crystal  system  functional  remark  result
Ga-doped Si3Ge (P-4m2, 2.08% of Ge sites substituted, 2.5×10²⁰ cm⁻³)  neutral dopants arranged periodically in an ordered alloy, fixed undoped r2SCAN cell, without spin-orbit interaction  TASK on r2SCAN geometries  not checked against measurements  Fermi level below the valence band edge 0.172 eV; Fermi level below the conduction band edge 0.892 eV
3C-SiC crystal (F-43m) with 3.0×10²¹ gallium atoms per cubic centimeter incorporated on 6.25% of its silicon sites  neutral dopants arranged periodically, fixed undoped r2SCAN cell, without spin-orbit interaction  r2SCAN meta-GGA  not checked against measurements  Fermi level below the valence band edge (undoped host with as many holes in jellium) 0.261 eV
Al-doped Si (Fd-3m, 9.2×10²⁰ cm⁻³, 1.85 at.% substitutional Al)  neutral dopants arranged periodically, fixed undoped r2SCAN cell, without spin-orbit interaction  TASK on r2SCAN geometries  not checked against measurements  Fermi level below the valence band edge 0.312 eV; Fermi level below the conduction band edge 1.232 eV
3C-SiC (F-43m) with Al on 1.56% of the Si sites (7.6×10²⁰ cm⁻³)  periodic array of neutral dopants, at the undoped r2SCAN lattice, no spin-orbit coupling  TASK on r2SCAN geometries  not checked against measurements  Fermi level below the valence band edge (undoped host with as many holes in rigid bands) 0.100 eV; density of states at the Fermi level (undoped host with as many holes in rigid bands) 1e+22 per eV per cm³
Si3Ge (P-4m2) with Al on 2.08% of the Ge sites (2.5×10²⁰ cm⁻³)  ordered alloy, periodic array of neutral dopants, at the undoped r2SCAN lattice, no spin-orbit coupling  r2SCAN meta-GGA  not checked against measurements  Fermi level below the valence band edge 0.155 eV; Fermi level below the conduction band edge 0.680 eV
SiGe (F-43m) with Tl on 6.25% of the Si sites (1.5×10²¹ cm⁻³)  ordered alloy, periodic array of neutral dopants, at the undoped r2SCAN lattice, no spin-orbit coupling  r2SCAN meta-GGA  not checked against measurements  Fermi level below the valence band edge (undoped host with as many holes in rigid bands) 0.451 eV; density of states at the Fermi level (undoped host with as many holes in rigid bands) 5.5e+21 per eV per cm³
2H-phase WS2 (P63/mmc) with 1.56% N-for-S substitution (dopant concentration 5.7×10²⁰ cm⁻³)  layered bulk, periodic dopants (q = 0), undoped r2SCAN+rVV10 cell, w/o SOC  TASK on r2SCAN+rVV10 geometries  not checked against measurements  Fermi level below the valence band edge 0.273 eV; Fermi level below the conduction band edge 1.546 eV
B-doped Si3Ge (P-4m2, 2.08% of Si sites substituted, 7.5×10²⁰ cm⁻³)  ordered alloy, periodic array of neutral dopants, site beside 4 Si, at the undoped r2SCAN lattice, site symmetry -42m, no spin-orbit coupling  r2SCAN meta-GGA  not checked against measurements; another form is close in energy, and other methods may prefer it  Fermi level below the valence band edge (undoped host with as many holes in jellium) 0.284 eV
GaAs:Mg (F-43m, N_Mg = 6.9×10²⁰ cm⁻³, 3.12% of Ga sites)  neutral dopants arranged periodically, fixed undoped r2SCAN cell, without spin-orbit interaction  TASK on r2SCAN geometries  not checked against measurements  Fermi level below the valence band edge 0.221 eV; Fermi level below the conduction band edge 1.781 eV
InAs:Zn (F-43m, N_Zn = 5.6×10²⁰ cm⁻³, 3.12% of In sites)  without spin-orbit coupling, r2SCAN+rVV10 cell size and shape kept as before doping, periodically spaced neutral dopants  r2SCAN meta-GGA  not checked against measurements  Fermi level below the valence band edge 0.178 eV; Fermi level below the conduction band edge 0.317 eV
Ga-doped Ge (Fd-3m, 6.8×10²⁰ cm⁻³, 1.56 at.% substitutional Ga)  neutral dopants arranged periodically, fixed undoped r2SCAN cell, without spin-orbit interaction, Ec evaluated at L  TASK on r2SCAN geometries  not checked against measurements  Fermi level below the valence band edge (undoped host with as many holes in jellium) 0.360 eV
GaAs:Ge (F-43m, N_Ge = 6.9×10²⁰ cm⁻³, 3.12% of As sites)  neutral dopants arranged periodically, fixed undoped r2SCAN cell, without spin-orbit interaction  HSE06 on r2SCAN geometries  not checked against measurements  Fermi level below the valence band edge 0.219 eV; Fermi level below the conduction band edge 1.453 eV